Compound & System & Theory & Remark & Initial-state O 1s binding-energy shift (relative to its element's mean in the defect-free film) [eV] & Initial-state O 1s binding-energy shift (relative to the same atom without the defect) [eV] \\
\hline
amorphous InGaZnO4 (cooled at 270 K/ps) & O atom (bonded to 1 Ga and 3 Zn; 3.77 Å from the defect) at an O vacancy holding one H (charge -1; as H on metal; the missing O was bonded to 2 In and 2 Ga; nearest metals Ga at 1.8 Å, Ga at 2.3 Å, In at 2.5 Å, Zn at 3.4 Å and In at 3.5 Å) & DFT (r2SCAN) & not checked against measurements; a learned potential made the glass; the structure isn't a minimum in HSE06; it may ionize in a larger cell; metals trap two of the electrons, and in HSE06 such forms are almost never as stable as charge +1; includes a lasting rearrangement of the glass; without the cell's charged background, about 0.2 eV higher per unit of positive charge; with the core hole its sign may differ & 0.10 & -0.27 \\